At the DFT (LDA) level, GeMoO5 (Pmn21, #31) (+1.5% uniaxial strain along [010]) shows a calculated band gap of 0.0 eV.
At the PBE+D3 level, SnGeSb4Te8 (P1) (remark: doubtful: it includes the strain energy of another functional's geometry) shows a formation energy of -0.1 eV/atom.
According to PBE+U, CoNa6Si2O8 (P-1, #2) has a magnetic moment per atom of 0.2 Bohr magnetons per atom.
At the r2SCAN+rVV10 level, SnGa2Cd3O8 (Cm, #8) (+2.4% biaxial strain in the (001) plane) shows an electron band mass of 0.19 m_0.
According to GFN1-xTB (tight binding), GaIn5P6 (P3m1, #156) has a compression modulus of 69 GPa.
At the PBE+D3(BJ) level, LiLuH2F2 (R3m, #160) (remark: doubtful) shows an electron band mass of 3.06 m_0.
At the DFT-PBEsol level, 21R-SiC (R3m) (-0.8% biaxial strain in the (10-10) plane) shows a unit cell dimension c of 52.47 Å, a mass per unit volume of 3.259 g/cm^3, an average nearest-neighbour interatomic distance of 1.877 Å, a minimum first-shell coordination distance d_min of C of 1.877 Å, a d_max from C to its first coordination shell of 1.885 Å and an out-of-plane strain normal to (10-10) of 0.287 %. Experiment gives unstrained SiC (21R, R3m) a = 3.079, c = 52.88 Å. Experiment gives unstrained SiC (4-layer polytype, P63mc) a density of 3.2 g/cm³ (ceramic, sintered, mixed 4H/6H, powder with 1.69 wt% O).
At the rSCAN level, NiFe (C2/m) (+3% uniaxial strain along [010]) shows a D(E) averaged from about 0.2 eV below to about 0.2 eV above EF of 0.834 states/eV per atom, an avg. Fermi velocity vF of 3.108 10⁵ m/s, an electron spin polarization in an energy window around EF of -65.74 % and a largest local magnetic moment (spin contribution) of 2.956 μ_B. As measured, unstrained Fe0.5Ni0.5 (alloy, Fm-3m) has an ordered moment of 2.6 μB (for Fe, neutron diffraction and magnetometry).
At the DFT-PBE level, Al4P2AsSb (Cm, #8) (-1.5% uniaxial strain along [010]) shows a V/N of 23 A^3/atom.
At the WC level, Be3HgS3Se (P3m1, #156) shows a V/N of 17 A^3/atom.
According to DFT (LDA), CuZr (Pm-3m) (remark: without LO-TO splitting) has a highest Γ-point phonon frequency of 162 cm⁻¹.
At the DFT-PBE level, B2 AlNi shows a unit-cell edge length a of 2.892 Å, a mass per unit volume of 5.882 g/cm^3, an average nearest-neighbour interatomic distance of 2.504 Å, a minimum first-shell coordination distance d_min of Al of 2.504 Å and a d_max from Al to its first coordination shell of 2.504 Å. Measurements on AlNi (Pm-3m) find a = 2.88 Å (B2, kappa-iii precipitate in cast nickel-aluminium bronze) and a density of 5.88 g/cm³.
According to PET-OMat-S (machine-learned potential), Al2GaP2Sb (Imm2, #44) has a formation energy of -0.4 eV/atom.
According to DFT-PBE, Pd2TaScGe2 (R3m, #160) has a mass per unit volume of 8.640 g/cm^3, an average nearest-neighbour interatomic distance of 2.595 Å, a unit-cell edge length a of 4.290 Å, a unit cell dimension c of 21.13 Å and an average first-shell bond length around the Ge site of 2.808 Å.
According to DFT (LDA), CaAl2 (I4/mmm) (on the lattice of CaMg2) has a D(E) averaged from about 0.2 eV below to about 0.2 eV above EF of 0.479 states/eV per atom.
According to DFT-PBEsol, β-Ge3N4 (P63/m) (+3% uniaxial strain along [0001], other dimensions held) has a mh* (harmonic average over directions) of 1.375 m_0, a strain-induced change in total energy of 12.84 meV/atom and a uniaxial tensile stress (negative in compression) of 11.22 GPa.
At the PBEsol+D3 level, Al3PAsSb (P3m1, #156) shows a V/N of 24 A^3/atom.
At the DFT (r2SCAN) level, NbWSi4 (C2/m) (-3% biaxial strain in the (001) plane) shows a D(E) averaged from about 0.2 eV below to about 0.2 eV above EF of 0.254 states/eV per atom, a strain-induced change in total energy of 37.21 meV/atom and a mean in-plane stress (negative in compression) of -14.54 GPa.
According to DFT-PBEsol, InGaSb2 (P3m1) (+1% biaxial strain in the (0001) plane) has an out-of-plane strain normal to (0001) of -0.497 %.
According to CHGNet 0.3.0 (machine-learned potential), wurtzite MnN (-1% biaxial strain in the (0001) plane) has a V/N of 10 A^3/atom.
According to DFT-PBE, ferroelectric orthorhombic ZrO2 (remark: doubtful: it includes the strain energy of another functional's geometry) has a structural energy difference relative to the P21/c form of 21.89 meV/atom.
According to DFT-PBEsol, CuLiF2 (P4/mmm, #123) (remark: doubtful: it relaxed to a cell whose proportions differ from the given one's by over 8%) has a D(E) averaged from about 0.2 eV below to about 0.2 eV above EF of 0.187 states/eV per atom and an avg. Fermi velocity vF of 1.978 10⁵ m/s.
According to PBEsol+SOC, diamond-cubic Ge (Fd-3m, #227) has a D(E) averaged from about 0.2 eV below to about 0.2 eV above EF of 0.019 states/eV per atom.
At the LAK level, Ag3Sb (P-6m2, #187) (-1% biaxial strain in the (0001) plane) shows a calculated band gap of 0.0 eV. Experimentally, unstrained Ag3Sb (phase not stated) has a band gap of 0 eV (metallic, no gap).